First-principles data

r²SCAN predicts that the (100) surface of La5Ir4Sn10 [P4/mbm] (ending in half a plane of LaSn2 over Ir, Sn, La, Sn, Sn, La, Sn, Ir, Ir, Sn, La, Sn, Sn, La, Sn, Ir, LaSn2 and Ir) has a work function of 3.9 eV. r²SCAN predicts that dilute-limit Ga incorporation in hexagonal Cu$_3$Sn [P6$_3$/mmc, #194] (remark: it replaces Sn; with a chemical potential of 0.0 eV for the replaced atom) has a ΔH$_{sol}$ (elemental solute reference) of -0.36 eV. r²SCAN gives the (Sn$_{\mathrm{Si}}$–Zn$_{\mathrm{Si}}$) defect complex in Si-I an association energy for Sn$_{\mathrm{Si}}^{0}$ + Zn$_{\mathrm{Si}}^{0}$ → (Sn$_{\mathrm{Si}}$-Zn$_{\mathrm{Si}}$)$^{0}$ (energy released on pairing) of 0.36 eV, an association energy for Sn$_{\mathrm{Si}}^{0}$ + Zn$_{\mathrm{Si}}^{-}$ → (Sn$_{\mathrm{Si}}$-Zn$_{\mathrm{Si}}$)$^{-}$ (energy released on pairing) of 0.28 eV and an association energy for Sn$_{\mathrm{Si}}^{0}$ + Zn$_{\mathrm{Si}}^{2-}$ → (Sn$_{\mathrm{Si}}$-Zn$_{\mathrm{Si}}$)$^{2-}$ (energy released on pairing) of 0.01 eV. r2SCAN with HSE06 band edges predicts that the point defect F$_{\mathrm{O}}$ in orthorhombic SrLu$_2$O$_4$ [Pnma, #62] (4c site (0.48, 0.25, 0.28), most favorable growth conditions for this defect) has a formation energy in the +1 charge state with the Fermi level at the valence band maximum of -3.47 eV and a formation energy in the 0 charge state with the Fermi level at the valence band maximum of 1.80 eV. r²SCAN gives the (201) surface of Mg8Ir2Au [C2/m] (ending in Mg over Mg and Mg) a mean tensile surface stress (τ$_{11}$ + τ$_{22}$)/2 of 1.3 N/m. r2SCAN with HSE06 band edges gives the point defect Si$_{\mathrm{Sb}}$ in wurtzite-derived Mg$_2$SbN$_3$ a (-/0) CTL above the VBM of 1.27 eV and a (-/0) CTL below the CBM of 1.43 eV. r²SCAN gives the (101) face of tetragonal YbOs$_2$Si$_2$ [I4/mmm, #139] (top layer Yb, then Os and, on the other side, top layer Os, then Si) an average surface energy of the two slab faces of 2.47 J/m^2 and a mean tensile surface stress averaged over in-plane directions of 1.1 N/m. DD-RSH-CAM predicts that the point defect Vac$_{\mathrm{Cu}}$ in tetragonal Cu$_2$MgGeTe$_4$ [I$\bar{4}$2m, #121] has a (-/0) CTL above the VBM of 0.05 eV and a (-/0) CTL below the CBM of 1.05 eV. r²SCAN predicts that orthorhombic Hf$_6$C$_4$As [Cmcm, #63] has a Fermi-level density of states g(E$_F$) in the presence of SOC of 0.15 per eV per atom. r2SCAN+rVV10 gives As4Se3 [R-3m] a minimum As–As interatomic distance of 2.53 angstrom and a first-neighbor distance r(As–Se) of 2.61 angstrom. r²SCAN predicts that the (0001) face of rhombohedral PdCrO$_2$ [R$\bar{3}$m, #166] (top layer Pd, then O and, on the other side, top layer O, then Cr) has an average surface energy of the two slab faces of 1.86 J/m^2 and a mean tensile surface stress averaged over in-plane directions of 1.7 N/m. Measurements on Na (bcc, Im-3m) find a mean surface energy of 0.273 J/m² (polycrystal, ultrasonic measurement). r²SCAN gives the (211) face of bcc Na (top layer half a layer of Na, then Na) a surface energy σ of 0.3 J/m^2. r2SCAN+rVV10 gives the (101) surface of LiSrBi [Pnma] (ending in Li over Bi) an unoccupied surface-state position below the conduction band edge of 0.24 eV and a mean tensile surface stress (τ$_{11}$ + τ$_{22}$)/2 of 0.1 N/m. r²SCAN predicts that monoclinic LaYS$_3$ [P2$_1$/m, #11] has a ΔH$_f$ of -2.5 eV per atom. r2SCAN with HSE06 band edges predicts that the point defect Vac$_{\mathrm{O}}$ in tetragonal Ba$_3$Y$_2$O$_6$ [I4/mmm, #139] (Wyckoff position 8g (0, 0.5, 0.08)) (remark: further charges may be stable) has a (+/2+) CTL above the VBM of 2.88 eV, a (+/2+) CTL below the CBM of 1.11 eV, a (0/+) CTL above the VBM of 3.67 eV and a (0/+) CTL below the CBM of 0.32 eV. r2SCAN with HSE06 band edges gives the point defect H$_{\mathrm{i}}$ in hexagonal Sr$_4$Ta$_2$O$_9$ [P6$_3$/m, #176] (Δμ at the growth limit of lowest defect ΔH$_f$) a formation energy in the +1 charge state with the Fermi level at the valence band maximum of -2.26 eV and a formation energy in the -1 charge state with the Fermi level at the valence band maximum of 5.33 eV. r²SCAN gives a neutral Sn vacancy in Co3Sn2 [Pnma] (site 4c at 0.39 0.25 0.65, Sn-rich) (remark: ends as Co on Sn's site beside a vacancy of Co) an E$_f$ of 0.9 eV. HSE predicts that the (11-1) surface of PrAl3(BO3)4 [C2/c] (ending in 2 O over O, Al, O and B3O2, from the bulk band edges) (remark: 4f levels left out) has an electron affinity of 1.5 eV. r2SCAN with HSE06 band edges predicts that Li on Zn's site in Ag2ZnSnS4 [I-42m] has a (-/0) CTL above the VBM of 0.10 eV and a (-/0) CTL below the CBM of 1.24 eV. HSE gives the (Al$_{\mathrm{La}}$–Sr$_{\mathrm{La}}$) defect complex in hexagonal La$_2$O$_3$ an association energy for E$_F$ = E$_v$ + E$_g$/2 (energy released on pairing) of 0.14 eV, an association energy for n-type limit, E$_F$ = E$_c$ (energy released on pairing) of -0.33 eV and an association energy for neutral pair from neutral constituents (energy released on pairing) of 0.48 eV. r2SCAN+rVV10 gives the (110) surface of C6H8CdN10O4 [C2/c] (ending in H over N) a surface energy σ of 0.4 J/m^2. r²SCAN gives the (0001) face of trigonal Fe$_2$Co$_3$Ge [P$\bar{3}$m1, #164] (top layer half a layer of Ge, then Co) a surface energy σ of 2.2 J/m^2. r2SCAN with HSE06 band edges gives the point defect Vac$_{\mathrm{As}}$ in orthorhombic BaZn$_2$As$_2$ (4c site (0.35, 0.25, 0.04), most favorable growth conditions for this defect) (remark: further charges may be stable) an E$_{form}$ (E$_F$ at midgap) of 1.87 eV. HSE gives the (111) face of double perovskite Ba$_2$InTaO$_6$ (top layer half a layer of In, then BaO$_3$, from the bulk band edges) an E$_{vac}$ − E$_{VBM}$ of 5.0 eV. r²SCAN predicts that a self-trapped hole (STH) in R-Nb$_2$O$_5$ has a self-trapping energy E$_{ST}$ of 0.53 eV, a height of the level above the top of the valence band of 1.67 eV, a strain energy of the distorted lattice of 1.14 eV and a hopping energy barrier E$_{hop}$ of 0.15 eV. r2SCAN+rVV10 with HSE06 band edges predicts that C on O's site in tetragonal BiOCl [P4/nmm] (in the growth that favours it most) (remark: further charges may be stable) has an E$_{form}$ (E$_F$ at midgap) of 3.59 eV. HSE predicts that a random solid solution of GaSb$_{1-x}$P$_x$ (x = 0.756) [F$\bar{4}$3m, #216] has a band gap from the valence band maximum to the conduction band edge at L of 1.87 eV and a band gap from the valence band maximum to the conduction band edge near k = (0.35, 0.35, 0.35) of 2.03 eV. r²SCAN gives the (11$\bar{2}$0) face of hexagonal Mg$_3$PdAu$_2$Ga$_3$ [P$\bar{6}$2m, #189] (top layer half a layer of Ga, then 2 Mg) a work function of 3.6 eV. r²SCAN predicts that the (001) surface of Pt3Ge2 [Pnma] (ending in 2 Ge (out of Pt4Ge4) over Pt, Pt4Ge2 (out of Pt4Ge4) and Pt) has a displacement of surface germanium atoms away from the middle of the slab of -0.07 angstrom. r²SCAN gives the point defect Vac$_{\mathrm{Ge}}^{0}$ in 312 MAX phase Ti$_3$GeC$_2$ (Ge-rich growth conditions) an unrelaxed E$_{form}$ of 2.14 eV and a ΔM$_{tot}$ of 0.0 Bohr magnetons. r²SCAN predicts that the (110) face of C16 Zr$_2$Ni (top layer half a layer of Zr, then Zr) has a surface energy σ of 2.0 J/m^2. HSE predicts that F on O's site in BaSr4Au2O8 [I4/mmm] has a (-/+) CTL above the VBM of 1.71 eV and a (-/+) CTL below the CBM of 1.31 eV.